Within DFT-LDA, the SrPtZn (101̄0) surface (P6̄2m) (6.3 Å thick) (remark: doubtful: it includes the strain energy of another functional's geometry) is found to have a surface formation energy of 1.01 J/m^2.